Relaxed structures from a DFT study of an O vacancy near the interface of amorphous La2O3 on amorphous HfO2

They can include metastable forms and reference structures, such as a clean host or a free molecule. Learned potentials proposed many of the starting structures, and made any amorphous part.

A periodic cell (Hf80La72O267, charge +2), relaxed in HSE06:
419
Lattice="11 11 0 -11 11 0 0 0 24.8596" pbc="T T T"
La -9.011 9.165 0.124
La 1.978 9.156 0.095
La 1.189 4.68 0.324
O 4.449 6.17 0.307
Hf -1.332 7.101 0.344
La 1.21 15.682 0.308
O 4.464 17.161 0.301
O -2.681 13.195 0.397
O 8.305 13.187 0.359
Hf -1.327 18.127 0.362
O 0.589 7.359 0.853
La -3.375 10.526 0.945
La 7.601 10.542 0.912
O -10.263 10.836 0.894
O 0.743 10.832 0.888
O 0.589 18.383 0.874
La -6.603 12.944 1.126
La 4.394 12.941 1.102
O 0.329 3.006 1.51
La -3.401 4.34 1.495
O -2.122 8.493 1.472
O 0.338 14.019 1.499
La -3.407 15.39 1.508
O -2.134 19.524 1.47
O -5.071 8.586 1.575
O 5.921 8.608 1.564
O -1.47 5.595 1.699
O -1.485 16.636 1.733
O 2.891 8.549 2.048
O -8.097 8.543 2.071
O -4.964 11.594 2.283
O 6.026 11.607 2.263
O -7.218 14.779 2.394
O 3.77 14.771 2.385
La 4.026 5.986 2.848
La 4.043 16.97 2.842
La 0.77 0.783 2.989
La 0.776 11.777 2.99
O -4.618 5.712 3.057
O -4.63 16.742 3.065
La -6.424 9.77 3.222
La 4.565 9.77 3.208
O -7.732 11.822 3.16
O 3.263 11.813 3.172
La 0.768 7.953 3.286
La 0.792 18.956 3.319
La -3.299 7.69 3.441
La 7.71 7.716 3.441
O -1.506 11.179 3.423
O 9.506 11.188 3.46
O -2.853 3.471 3.561
O -2.851 14.508 3.566
La -0.379 4.261 3.694
O 1.574 5.878 3.723
La -0.364 15.272 3.689
O 1.588 16.874 3.749
La 7.557 12.238 4.031
La -3.424 12.279 4.013
O 0.991 2.58 4.548
O -1.258 7.832 4.486
O -4.417 9.365 4.509
O 6.589 9.397 4.5
O -9.907 9.994 4.477
O 1.085 9.982 4.467
O 0.992 13.573 4.538
La -7.532 13.765 4.541
La 3.474 13.759 4.54
O -1.253 18.848 4.493
O 4.257 4.944 5.036
O -7.135 8.231 5.019
O 3.876 8.218 4.992
O 4.271 15.938 5.03
La -4.419 4.526 5.276
O -5.224 13.283 5.281
O 5.775 13.272 5.297
La -4.435 15.549 5.277
La -1.133 10.068 5.658
La 9.875 10.076 5.67
O -3.69 6.666 5.817
O -3.683 17.679 5.823
O -0.945 4.373 5.866
O -0.92 15.38 5.862
La -8.328 10.504 6.203
La 2.664 10.503 6.197
O -2.571 11.87 6.182
O 8.427 11.859 6.202
La 2.594 6.427 6.311
La 2.598 17.403 6.311
La -5.33 8.259 6.527
La 5.668 8.272 6.524
O 0.652 7.583 6.609
O 0.664 18.583 6.601
La -1.419 6.546 6.654
La -1.41 17.547 6.653
O 2.826 12.946 6.761
O -8.17 12.95 6.765
La 0.489 2.652 6.914
La 0.49 13.647 6.909
O -5.893 10.498 7.143
O 5.107 10.499 7.134
O 0.572 10.902 7.133
O -10.422 10.9 7.15
La -4.428 12.263 7.415
La 6.574 12.259 7.443
O 1.685 4.548 7.627
O -1.854 8.813 7.642
O 1.692 15.542 7.647
O -1.835 19.806 7.674
O -7.976 8.845 7.823
O 3.036 8.823 7.801
O 4.305 5.904 7.858
O -4.581 14.593 7.909
O 6.433 14.59 7.921
O 4.3 16.892 7.868
La 3.926 14.532 8.222
La -7.08 14.553 8.203
La 0.644 8.932 8.505
La 0.646 19.928 8.499
O -1.445 16.811 8.948
O -1.462 5.829 8.958
O -5.123 8.141 9.101
O 5.886 8.157 9.091
O 0.339 2.457 9.372
La -6.654 10.043 9.373
La 4.349 10.05 9.365
O 0.322 13.46 9.354
O 4.512 12.43 9.542
La -3.384 4.744 9.597
La -2.99 8.988 9.633
O -3.633 11.241 9.564
O 7.396 11.216 9.599
O -6.549 12.435 9.606
La -3.381 15.753 9.576
La 8.024 8.964 9.661
La 0.637 5.042 9.841
La 0.657 16.01 9.84
La 4.021 6.705 9.938
O 1.739 7.136 9.944
O -8.928 10.41 10.035
O 2.081 10.402 10.004
La 4.037 17.677 9.957
O 1.747 18.119 9.953
O 2.886 4.131 10.267
La 9.676 11.941 10.285
La -1.35 11.952 10.253
O 2.867 15.033 10.306
O -0.781 9.602 10.38
O -0.77 20.586 10.412
O -2.483 2.976 10.607
La -8.883 12.54 10.605
La 2.1 12.534 10.61
O -2.473 14.006 10.592
O -5.2 15.097 11.212
O 5.785 15.128 11.199
La -4.793 12.822 11.332
La 6.196 12.818 11.319
O -7.094 8.606 11.53
O 3.921 8.62 11.543
La 1.351 8.822 11.713
La 1.34 19.778 11.686
O -3.02 16.662 11.897
O -2.967 5.583 11.951
O -3.499 9.332 12.138
O 0.075 1.424 12.2
O 7.535 9.308 12.219
O 0.047 12.45 12.164
O 4.464 5.962 12.318
O -0.168 7.101 12.305
O 3.777 12.663 12.326
O 4.41 16.959 12.329
O -0.176 18.066 12.321
O 0.881 4.626 12.355
O -2.595 12.024 12.394
O -7.269 12.713 12.438
O 0.931 15.63 12.392
O 8.438 12.027 12.455
La 3.168 4.022 12.598
La 3.189 14.956 12.687
La -1.482 14.303 12.826
La -1.577 3.302 12.858
Hf -4.681 5.129 12.92
Hf -4.658 16.105 12.901
La -2.301 7.547 13.021
La -2.286 18.526 13.069
O 1.906 10.593 13.229
Hf -6.747 7.762 13.306
Hf 4.264 7.757 13.315
O -9.073 10.554 13.251
O 7.103 14.225 13.391
O -3.764 14.284 13.41
O 2.281 7.405 13.515
O -4.772 7.169 13.643
Hf -3.266 10.651 13.578
Hf 7.739 10.663 13.619
O 5.922 11.696 13.599
O -5.099 11.839 13.639
O 2.267 18.455 13.557
O 6.257 7.152 13.681
Hf 0.75 6.147 13.772
Hf 0.773 17.149 13.801
Hf 0.262 0.513 13.993
O -1.201 10.029 14.021
Hf -7.48 11.446 14.015
Hf 3.65 11.47 13.986
Hf 0.284 11.551 13.968
O 9.772 9.998 14.092
O -6.683 9.581 14.346
O 4.33 9.507 14.418
O 1.782 12.977 14.405
O -5.946 15.098 14.386
O 1.892 1.891 14.483
O 5.156 15.386 14.5
O -0.43 4.613 14.68
O -0.397 15.627 14.705
O 2.283 4.884 14.806
O -3.125 5.83 14.849
O -0.793 13.076 14.832
O -0.728 2.05 14.857
O 2.314 15.907 14.851
O -3.106 16.797 14.863
O -0.682 7.3 14.956
Hf 6.287 13.341 15.009
Hf -4.572 13.379 15.014
O -0.676 18.304 14.969
O -3.239 8.902 15.058
O 4.26 12.972 15.129
O 4.468 7.016 15.444
O 7.654 8.99 15.366
O -6.51 7.228 15.502
O -3.21 11.782 15.454
Hf 1.001 3.335 15.586
O 7.682 11.75 15.561
Hf 1.048 14.358 15.61
Hf -4.376 7.236 15.73
Hf 6.579 7.105 15.76
Hf -1.325 9.01 15.977
O -8.164 10.945 15.993
O 2.755 10.876 15.971
Hf -1.235 19.971 16.044
O -2.966 3.233 16.101
Hf 4.016 4.837 16.05
Hf -1.556 5.579 16.139
O -0.042 10.966 16.138
O -2.966 14.291 16.107
Hf 4.038 15.788 16.148
O 0.071 21.858 16.12
O -5.753 11.699 16.205
Hf -1.566 16.466 16.19
Hf -7.007 9.118 16.341
Hf 3.962 9.144 16.411
O 5.221 11.097 16.541
O 2.808 3.253 16.653
Hf -1.605 12.482 16.71
Hf 9.328 12.506 16.785
O -5.684 14.124 16.768
O 2.758 14.335 16.788
O 0.321 5.81 16.924
O 5.384 14.099 16.916
O -2.399 7.299 16.971
O -5.102 8.876 16.971
O 0.262 16.864 16.994
O -2.351 18.213 17.024
Hf 6.875 10.255 17.053
O -0.184 2.936 17.199
O -5.104 5.644 17.221
O 2.267 8.373 17.206
O 5.78 8.476 17.174
Hf -4.216 10.794 17.214
Hf 3.756 12.517 17.198
O -0.241 14.004 17.184
O -5.074 16.555 17.177
O 2.317 19.42 17.227
O -2.261 10.365 17.362
O 8.869 10.432 17.421
Hf -7.253 12.577 17.387
Hf 1.435 10.324 17.549
O 3.333 5.945 17.608
Hf -9.519 10.32 17.565
O 3.322 17.01 17.622
O -0.185 8.969 17.713
O -0.121 19.909 17.748
Hf -3.981 14.696 17.841
Hf 7.089 14.724 17.846
O -2.261 4.952 17.994
O -3.419 12.638 17.969
O -2.308 15.867 18.046
O 1.825 12.338 18.06
O -7.325 10.407 18.194
O -9.138 12.32 18.168
O 7.863 12.827 18.209
Hf 1.436 6.573 18.293
O 3.507 10.321 18.268
Hf 1.42 17.616 18.328
Hf 4.823 6.238 18.945
O -1.029 12.104 18.889
O -0.879 1.06 18.975
O 1.477 4.525 19.02
Hf -6.188 6.233 18.972
O 6.288 10.287 18.994
O 1.44 15.562 19.042
O -4.726 10.375 19.098
Hf 0.627 13.698 19.114
Hf 0.606 2.679 19.159
Hf -2.093 6.527 19.217
O -6.353 12.705 19.206
O 4.623 12.679 19.155
Hf -2.091 17.518 19.187
O -2.498 19.499 19.238
O -2.506 8.493 19.274
Hf -1.172 10.014 19.274
Hf 9.873 10.007 19.32
O -10.06 10.281 19.579
O 0.859 10.382 19.562
O -4.141 17.51 19.595
O -4.153 6.525 19.655
O -0.123 6.953 19.666
O -0.136 17.974 19.716
O -3.904 14.313 19.816
O 7.038 14.444 19.848
O -6.471 15.525 19.814
O 4.451 15.538 19.837
Hf 4.501 10.78 19.944
O -6.211 7.994 20.004
Hf -6.522 10.764 20.025
O 2.795 6.615 20.079
O 4.806 7.934 20.064
O 2.78 17.639 20.118
Hf -4.302 8.61 20.183
Hf 6.701 8.597 20.156
O -1.036 3.276 20.301
Hf 8.44 12.865 20.343
O -0.995 14.237 20.331
Hf -2.52 12.843 20.453
Hf 2.466 4.682 20.845
O -2.445 10.784 20.809
O 8.542 10.786 20.78
O 1.76 13.629 20.825
Hf 5.275 13.843 20.789
O 1.752 2.632 20.86
Hf -5.684 13.854 20.855
Hf 2.454 15.682 20.859
O -7.852 9.632 21.143
O 3.154 9.639 21.109
O -0.646 9.104 21.235
O -1.921 5.862 21.269
O -1.927 16.833 21.282
O -0.65 20.129 21.272
O 5.758 9.936 21.412
O 0.672 5.204 21.507
Hf -9.776 9.94 21.501
O -5.267 9.918 21.459
Hf 1.229 9.947 21.451
O 0.663 16.215 21.533
O 6.737 12.691 21.624
O 4.149 12.044 21.658
O -6.84 12.054 21.687
O -4.257 12.678 21.696
Hf -7.368 7.644 21.849
Hf 3.64 7.654 21.835
O 7.599 7.934 21.801
O -3.405 7.954 21.827
Hf -0.154 7.022 21.935
Hf -0.176 18.027 21.95
O -7.235 14.506 22.043
O 3.757 14.496 22.041
Hf -0.867 4.031 22.275
Hf -0.859 15.043 22.288
O -4.851 15.247 22.306
O 6.128 15.241 22.314
O -1.891 2.197 22.405
O 1.563 8.119 22.402
O -1.891 13.19 22.417
O 1.553 19.12 22.441
Hf -3.632 5.94 22.491
Hf 8.585 9.573 22.542
Hf -3.613 16.946 22.529
O 3.026 5.852 22.587
Hf -2.375 9.561 22.561
O 3.016 16.847 22.609
O -5.602 6.702 22.671
O 5.411 6.69 22.699
O -9.879 11.445 22.701
O 1.111 11.43 22.677
Hf -8.5 13.026 22.834
Hf 2.504 13.007 22.809
Hf 5.019 10.715 23.129
Hf -5.967 10.715 23.182
O 0.656 3.121 23.382
O -2.589 4.396 23.397
O -1.237 8.099 23.389
O 0.661 14.113 23.371
O -2.579 15.385 23.43
O -1.295 19.078 23.383
Hf 7.284 13.571 23.495
Hf 4.527 4.782 23.637
O -0.384 5.736 23.65
O 4.122 8.826 23.644
Hf -3.714 13.569 23.56
Hf 4.528 15.761 23.634
O -6.874 8.829 23.672
O -0.383 16.739 23.676
O 6.717 9.437 23.833
O -4.275 9.444 23.861
O 9.091 10.733 23.979
O -1.916 10.754 23.989
O -7.602 11.598 24.15
O 3.391 11.589 24.126
O 6.084 11.985 24.196
O -4.911 11.987 24.257
O 3.088 3.41 24.386
O -3.555 6.626 24.434
O 3.089 14.393 24.378
O -3.563 17.624 24.471
La -0.504 1.423 24.585
La -0.489 12.427 24.599
Hf -5.288 7.748 24.655
Hf 5.702 7.754 24.653
O -5.117 14.637 24.782
O 5.879 14.622 24.783

A periodic cell (Hf80La72O267, charge +1, net moment 1 μB), relaxed in HSE06:
419
Lattice="11 11 0 -11 11 0 0 0 24.8596" pbc="T T T"
La -9.012 9.172 0.112
La 1.987 9.167 0.109
La 1.199 4.68 0.302
O 4.453 6.163 0.31
La 1.196 15.682 0.29
O 4.453 17.161 0.309
Hf -1.333 7.118 0.35
O -2.69 13.18 0.366
O 8.303 13.18 0.365
Hf -1.329 18.125 0.351
O 0.586 7.381 0.861
La -3.39 10.537 0.911
La 7.605 10.54 0.907
O -10.264 10.842 0.89
O 0.737 10.838 0.888
O 0.589 18.387 0.862
La -6.597 12.944 1.103
La 4.399 12.939 1.101
O 0.323 3.02 1.502
La -3.396 4.348 1.489
O -2.129 8.516 1.469
O 0.326 14.02 1.495
La -3.389 15.358 1.481
O -2.129 19.52 1.47
O -5.076 8.592 1.574
O 5.924 8.596 1.573
O -1.486 5.627 1.724
O -1.478 16.63 1.722
O 2.897 8.548 2.061
O -8.104 8.555 2.063
O -4.966 11.6 2.268
O 6.032 11.6 2.267
O 3.772 3.771 2.387
O 3.78 14.763 2.392
La 4.037 5.971 2.838
La 4.039 16.962 2.841
La 0.773 0.781 2.989
La 0.774 11.782 2.986
O -4.62 5.715 3.057
O -4.619 16.721 3.055
La -6.427 9.77 3.217
La 4.573 9.768 3.217
O -7.732 11.815 3.169
O 3.265 11.81 3.17
La 0.777 7.954 3.297
La 0.784 18.954 3.303
La -3.293 7.693 3.43
La -3.288 18.7 3.435
O -1.492 11.186 3.455
O 9.512 11.185 3.463
O -2.847 3.476 3.559
O -2.846 14.484 3.552
La -0.372 4.266 3.689
O 1.581 5.88 3.742
La -0.365 15.269 3.686
O 1.586 16.878 3.743
La 7.568 12.246 4.025
La -3.429 12.257 4.018
O 0.994 2.579 4.543
O -1.258 7.837 4.488
O -4.41 9.373 4.506
O 6.59 9.375 4.504
O -9.909 9.986 4.474
O 1.086 9.986 4.468
O 0.995 13.579 4.54
La -7.526 13.76 4.539
La 3.476 13.752 4.544
O -1.252 18.837 4.495
O 4.268 4.942 5.027
O -7.131 8.236 5.022
O 3.866 8.237 5.018
O 4.268 15.936 5.032
La -4.423 4.529 5.275
O -5.218 13.277 5.286
O 5.779 13.268 5.291
La -4.422 15.538 5.261
La -1.13 10.067 5.664
La 9.873 10.066 5.671
O -3.688 6.665 5.817
O -3.684 17.666 5.821
O -0.936 4.374 5.864
O -0.932 15.375 5.86
La -8.33 10.495 6.203
La 2.665 10.489 6.201
O -2.577 11.862 6.195
O 8.423 11.852 6.199
La 2.592 6.416 6.31
La 2.599 17.404 6.32
La -5.323 8.267 6.524
La 5.672 8.262 6.531
O 0.653 7.586 6.608
O 0.661 18.572 6.618
La -1.419 6.544 6.655
La -1.415 17.539 6.664
O -8.17 12.949 6.759
O 2.825 12.942 6.763
La 0.495 2.648 6.914
La 0.489 13.647 6.914
O -5.899 10.5 7.137
O 5.104 10.491 7.134
O -10.424 10.893 7.146
O 0.569 10.893 7.14
La -4.431 12.26 7.428
La 6.567 12.255 7.437
O 1.685 4.545 7.634
O -1.861 8.803 7.66
O 1.686 15.538 7.651
O -1.845 19.797 7.673
O -7.973 8.835 7.825
O 3.026 8.827 7.821
O 4.298 5.9 7.864
O -4.583 14.583 7.93
O 6.435 14.588 7.913
O 4.295 16.884 7.876
La -7.086 14.543 8.221
La 3.918 14.522 8.236
La 0.638 8.928 8.512
La 0.648 19.925 8.513
O -1.462 5.823 8.955
O -1.46 16.801 8.964
O -5.123 8.142 9.098
O 5.883 8.155 9.101
O 0.346 2.455 9.369
La -6.654 10.048 9.374
La 4.339 10.056 9.374
O 0.3 13.455 9.361
O 4.513 12.428 9.54
La -3.385 4.739 9.592
O -3.652 11.206 9.584
O 7.392 11.22 9.594
O -6.547 12.433 9.592
La -3.392 15.739 9.6
La -2.988 8.961 9.656
La 8.021 8.973 9.665
La 0.637 5.024 9.852
La 4.015 6.704 9.946
La 0.649 16.015 9.861
O 1.73 7.127 9.95
O -8.926 10.411 10.031
O 2.069 10.406 10.014
La 4.028 17.691 9.956
O 1.741 18.122 9.958
O 2.873 4.103 10.288
La -1.372 11.949 10.268
La 9.672 11.951 10.28
O 2.857 15.02 10.309
O -0.79 9.602 10.393
O -0.773 20.601 10.402
O -2.475 2.988 10.611
La -8.892 12.531 10.643
La 2.06 12.528 10.641
O -2.519 13.974 10.611
O -5.216 15.104 11.216
O 5.785 15.117 11.196
La -4.827 12.816 11.346
La 6.194 12.809 11.323
O -7.089 8.615 11.532
O 3.911 8.622 11.54
La 1.347 8.813 11.715
La 1.349 19.807 11.714
O -2.981 5.613 11.939
O -2.985 16.584 11.962
O 0.054 1.437 12.2
O -3.503 9.295 12.205
O 7.537 9.291 12.219
O -0.003 12.437 12.181
O 4.451 5.97 12.314
O -0.183 7.099 12.319
O 3.763 12.662 12.319
O 4.431 16.965 12.318
O -0.178 18.081 12.321
O 0.89 4.635 12.37
O -2.64 12.011 12.427
O 8.419 12.019 12.436
O -7.23 12.722 12.404
O 0.948 15.639 12.376
La 3.17 4.016 12.639
La 3.199 14.961 12.679
La -1.57 3.283 12.877
Hf -4.68 5.124 12.908
La -1.579 14.277 12.881
Hf -4.683 16.091 12.926
La -2.297 7.525 13.065
La -2.293 18.505 13.076
O -9.069 10.586 13.242
O 1.879 10.592 13.225
Hf -6.742 7.767 13.314
Hf 4.26 7.763 13.319
O -3.877 14.216 13.425
O 7.101 14.225 13.387
O 2.275 7.41 13.518
O 2.271 18.437 13.538
Hf -3.277 10.641 13.615
Hf 7.745 10.656 13.617
O 5.923 11.701 13.595
O 6.248 7.143 13.682
O -4.76 7.17 13.672
O -5.145 11.736 13.672
Hf 0.75 6.148 13.786
Hf 0.773 17.137 13.783
Hf 0.297 0.522 13.999
Hf -7.382 11.495 14.031
Hf 0.255 11.53 13.991
Hf 3.623 11.479 13.986
O -1.266 9.985 14.065
O 9.772 9.999 14.092
O 4.322 9.533 14.391
O -6.685 9.552 14.383
O 1.756 12.952 14.406
O -5.942 15.234 14.438
O 1.857 1.93 14.451
O 5.169 15.402 14.505
O -0.428 4.618 14.688
O -0.417 15.617 14.682
O 2.274 4.901 14.829
O 2.306 15.883 14.834
O -0.752 2.05 14.858
O -3.109 5.831 14.862
O -0.809 13.052 14.856
O -3.117 16.791 14.882
O -0.691 7.306 14.97
Hf -4.684 13.289 15.044
Hf 6.281 13.328 15.004
O -0.687 18.295 14.972
O 4.246 12.997 15.105
O -3.379 9.023 15.348
O 7.645 8.991 15.361
O 4.458 7.109 15.461
O -6.553 7.167 15.468
O -3.245 11.745 15.512
O 7.69 11.752 15.549
Hf 1.009 3.337 15.593
Hf 1.019 14.346 15.603
Hf -4.446 7.128 15.761
Hf 6.56 7.103 15.766
Hf -1.283 8.993 16.036
O -8.163 10.938 15.994
O 2.775 10.887 15.975
Hf -1.242 19.986 16.039
O -2.971 3.24 16.098
Hf 3.995 4.809 16.092
O -0.001 10.896 16.117
O -3.004 14.224 16.104
Hf 4.01 15.768 16.133
O 0.063 21.881 16.117
Hf -1.554 5.541 16.169
Hf -1.545 16.516 16.177
Hf -7.048 9.091 16.361
Hf 3.98 9.137 16.391
O -5.673 11.415 16.4
O 5.241 11.123 16.52
O 2.789 3.267 16.683
Hf -1.646 12.491 16.766
Hf 9.337 12.505 16.771
O -5.678 14.046 16.805
O 2.733 14.317 16.782
O 0.304 5.837 16.948
O 5.373 14.078 16.915
O 0.308 16.826 16.95
O -2.365 7.266 17.013
O -2.335 18.244 17.027
O -5.217 8.589 17.14
Hf 6.878 10.266 17.058
Hf -4.145 10.371 17.052
O -0.202 2.959 17.197
O -5.101 5.603 17.193
O 2.283 8.385 17.191
O 5.796 8.486 17.19
Hf 3.764 12.514 17.195
O -0.232 13.983 17.194
O -5.114 16.549 17.171
O 2.269 19.397 17.178
Hf -7.231 12.518 17.283
O -2.167 10.411 17.429
O 8.868 10.435 17.415
O 3.318 5.981 17.613
Hf -9.528 10.329 17.568
Hf 1.459 10.317 17.553
O 3.332 17.003 17.612
O -0.146 8.923 17.733
O -0.133 19.928 17.746
Hf -3.958 14.686 17.834
Hf 7.081 14.701 17.848
O -2.265 4.921 18.014
O -2.303 15.897 18.01
O -9.132 12.324 18.138
O 1.853 12.319 18.086
O -7.396 10.342 18.226
O -3.198 12.768 18.171
O 7.858 12.813 18.203
Hf 1.425 6.609 18.307
O 3.538 10.315 18.266
Hf 1.423 17.586 18.322
Hf 4.811 6.251 18.946
O -0.89 12.068 18.935
O -0.872 1.063 18.96
O 1.463 4.546 19.027
Hf -6.181 6.247 18.959
O -4.715 10.321 18.994
O 6.292 10.3 18.999
O 1.454 15.559 19.037
Hf 0.626 2.68 19.139
Hf 0.639 13.676 19.115
Hf -2.092 6.526 19.203
O 8.503 8.506 19.247
O -6.353 12.697 19.179
O 4.63 12.684 19.162
Hf -2.105 17.522 19.185
O -2.49 8.5 19.263
Hf -1.129 10.009 19.315
Hf 9.876 10.011 19.319
O -4.146 6.531 19.603
O -10.06 10.288 19.58
O 0.923 10.301 19.576
O -4.152 17.526 19.581
O -0.131 6.968 19.696
O -0.142 17.961 19.692
O 4.484 4.551 19.822
O -3.946 14.427 19.837
O 4.47 15.554 19.834
Hf 4.505 10.787 19.949
O 7.047 14.439 19.851
Hf -6.491 10.784 19.971
O 2.773 6.64 20.095
O 4.8 7.941 20.079
O -6.199 7.957 20.066
O 2.773 17.642 20.104
Hf -4.297 8.612 20.153
Hf 6.697 8.604 20.154
O -1.021 3.266 20.304
Hf -2.549 12.865 20.324
Hf 8.449 12.868 20.338
O -1.013 14.253 20.293
O 1.758 2.637 20.85
Hf 2.458 4.691 20.845
O -2.445 10.795 20.778
O 8.555 10.796 20.783
O 1.763 13.635 20.834
Hf 5.283 13.848 20.792
Hf -5.703 13.861 20.814
Hf 2.457 15.687 20.853
O -7.821 9.65 21.154
O 3.181 9.651 21.16
O -1.927 5.849 21.279
O -0.641 9.124 21.267
O -1.931 16.837 21.276
O -0.641 20.126 21.266
O -5.221 9.96 21.416
O 5.777 9.951 21.414
O 0.665 5.211 21.521
Hf -9.754 9.939 21.489
Hf 1.249 9.942 21.48
O 0.663 16.213 21.522
O -4.253 12.694 21.627
O 6.742 12.695 21.625
O -6.843 12.058 21.671
O 4.155 12.055 21.665
Hf -7.365 7.643 21.849
Hf 3.638 7.648 21.849
O -3.414 7.946 21.807
O 7.595 7.936 21.8
Hf -0.166 7.025 21.944
Hf -0.174 18.023 21.94
O -7.235 14.512 22.039
O 3.765 14.505 22.039
Hf -0.871 4.035 22.272
Hf -0.872 15.031 22.26
O -4.853 15.242 22.316
O 6.142 15.242 22.32
O -1.893 2.202 22.409
O 1.56 8.119 22.428
O -1.893 13.2 22.398
O 1.557 19.117 22.429
Hf -3.623 5.944 22.515
Hf -2.399 9.572 22.533
Hf 8.592 9.572 22.534
Hf -3.615 16.943 22.524
O 3.02 5.85 22.601
O 3.015 16.846 22.606
O -5.598 6.688 22.695
O 5.409 6.686 22.702
O -9.879 11.443 22.691
O 1.117 11.444 22.684
Hf -8.493 13.02 22.816
Hf 2.509 13.015 22.811
Hf -5.979 10.711 23.14
Hf 5.017 10.709 23.13
O 0.657 3.122 23.374
O -2.583 4.395 23.422
O -1.286 8.08 23.379
O 0.658 14.122 23.364
O -2.578 15.389 23.427
O -1.29 19.08 23.377
Hf -3.706 13.567 23.499
Hf 7.285 13.571 23.496
Hf 4.532 4.771 23.634
Hf 4.531 15.766 23.634
O -0.382 5.741 23.666
O -6.874 8.823 23.659
O 4.128 8.82 23.66
O -0.386 16.743 23.664
O -4.287 9.437 23.845
O 6.718 9.433 23.84
O -1.911 10.738 23.972
O 9.092 10.733 23.974
O -7.603 11.589 24.138
O 3.392 11.586 24.132
O -4.913 11.987 24.202
O 6.084 11.983 24.196
O 3.09 3.397 24.38
O 3.088 14.393 24.379
O -3.561 6.624 24.459
O -3.557 17.622 24.468
La -0.504 1.429 24.577
La -0.498 12.428 24.573
Hf -5.297 7.747 24.657
Hf 5.705 7.748 24.658
O -5.118 14.627 24.782
O 5.877 14.623 24.787
